Within hybrid DFT (HSE06), Li substituting for Pd in Mg4Pd3 (space group R-3) (1 in 12) (remark: doubtful) is found to have an average DOS within approximately ±0.4 eV of the Fermi level of 0.327 states/eV per atom.
Within N12, a neutral Ce vacancy (20-fold site) in CeNiB4 (space group I4/mmm) (24-atom cell) is found to have an average DOS within approximately ±0.4 eV of the Fermi level of 1.031 states/eV per atom.
Within DFT (r2SCAN), a neutral Ag vacancy (next to 2 Zn) in Ca2Ag5Zn2 (space group P4/mmm) (36-atom cell) is found to have an average DOS within approximately ±0.4 eV of the Fermi level of 0.379 states/eV per atom.
Within DFT (r2SCAN), hexagonal Nb2Co3Ge (space group P6_3/mmc) is found to have an average DOS within approximately ±0.4 eV of the Fermi level of 1.095 states/eV per atom.
Lu4PdAuCu2 (space group Pm) was studied in hybrid DFT (HSE06), where its average DOS within approximately ±0.4 eV of the Fermi level equals 0.527 states/eV per atom and its ΔH_mix relative to Lu2AuCu (Pmc21) and Lu2PdCu (Pmc21) equals 1.312 meV/atom.
Within HSE06+D3(BJ), a neutral antimony vacancy defect in triclinic SbP (space group P-1) (36-atom supercell) (remark: doubtful: the cells may differ in a second way, such as a distortion that only some of them made, so their differences needn't come from the stated change) is found to have an average DOS within approximately ±0.4 eV of the Fermi level of 0.109 states/eV per atom.
Within DFT-PBEsol, a neutral phosphorus interstitial in cubic BaPdP (space group P2_13) (24-atom supercell) is found to have an average DOS within approximately ±0.4 eV of the Fermi level of 0.415 states/eV per atom.
Neutral antisite cobalt on the rhodium sublattice in tetragonal Mn4RhCo3 (space group I4/mmm) (32-atom supercell) was studied in r2SCAN+rVV10, where its average DOS within approximately ±0.4 eV of the Fermi level equals 0.757 states/eV per atom, its degree of spin polarisation around E_F equals 60.80 %, its total spin moment per cell equals 65.11 μ_B and its maximum local spin moment equals 3.228 μ_B.
Within r2SCAN+D3(BJ), Mg2Ag3Cd3 (space group P-6m2) (remark: doubtful) is found to have an average DOS within approximately ±0.4 eV of the Fermi level of 0.274 states/eV per atom.
Tin substituting for silicon (6-fold site) in rhombohedral Ni3Si4 (space group R-3m) (1 out of 16) was studied in rev-vdW-DF2, where its average DOS within approximately ±0.4 eV of the Fermi level equals 0.312 states/eV per atom.
Within hybrid DFT (HSE06), neutral antisite copper on the tellurium sublattice in cubic Cu3ZnTe4 (space group P-43m) (32-atom supercell) is found to have an average DOS within approximately ±0.4 eV of the Fermi level of 0.524 states/eV per atom.
Within HSEsol+SOC, vanadium substituting for tin in D019 Ti3Sn (1 out of 6) is found to have an average DOS within approximately ±0.4 eV of the Fermi level of 0.720 states/eV per atom.
Within hybrid DFT (HSE06), a neutral Ta-on-Ti antisite in Ti2TaB6 (space group P-31m) (54-atom cell) is found to have an average DOS within approximately ±0.4 eV of the Fermi level of 0.188 states/eV per atom.
Zirconium substituting for niobium in trigonal Nb2C (space group P-3m1) (1 out of 18) was studied in BLYP, where its average DOS within approximately ±0.4 eV of the Fermi level equals 0.557 states/eV per atom.
A neutral Fe vacancy (site 4 of 4) in Fe15Co (space group Pm-3m) (32-atom cell) was studied in DFT-PBEsol, where its average DOS within approximately ±0.4 eV of the Fermi level equals 0.990 states/eV per atom, its degree of spin polarisation around E_F equals 21.83 %, its total spin moment per cell equals 66.75 μ_B and its maximum local spin moment equals 2.319 μ_B.
Neutral antisite tungsten on the molybdenum sublattice in cubic W7Mo (space group Im-3m) (32-atom supercell) was studied in r2SCAN+SOC, where its average DOS within approximately ±0.4 eV of the Fermi level equals 0.412 states/eV per atom.
Re substituting for V in VCo3 (space group Pm-3m) (1 in 8) was studied in HSE12, where its average DOS within approximately ±0.4 eV of the Fermi level equals 0.416 states/eV per atom.
Within DFT-PBEsol, a neutral copper interstitial in trigonal Au6CuInSn8 (space group P-3m1) (48-atom supercell) is found to have an average DOS within approximately ±0.4 eV of the Fermi level of 0.368 states/eV per atom.
Within DFT (LDA), TaNbCAs (space group P63mc) is found to have an average DOS within approximately ±0.4 eV of the Fermi level of 0.343 states/eV per atom.
Selenium substituting for tellurium in CdI2-type HfTe2 (1 out of 18) was studied in rVV10, where its average DOS within approximately ±0.4 eV of the Fermi level equals 0.267 states/eV per atom.
tetragonal CaRhN (space group P4_2/mmc) was studied in vdW-DF3-opt1, where its average DOS within approximately ±0.4 eV of the Fermi level equals 0.430 states/eV per atom.
Within hybrid DFT (HSE06), a neutral Se vacancy (site 4 of 4) in TiSnPt2Se8 (space group C2/m) (24-atom cell) is found to have an average DOS within approximately ±0.4 eV of the Fermi level of 0.168 states/eV per atom.
Copper substituting for niobium in WC-type NbN (space group P-6m2) (1 out of 18) was studied in hybrid DFT (HSE06), where its average DOS within approximately ±0.4 eV of the Fermi level equals 0.095 states/eV per atom.
Within DFT-PBEsol, a neutral zirconium vacancy defect (site 3 of 4) in orthorhombic HfZr5N3 (space group Cmmm) (36-atom supercell) is found to have an average DOS within approximately ±0.4 eV of the Fermi level of 0.574 states/eV per atom.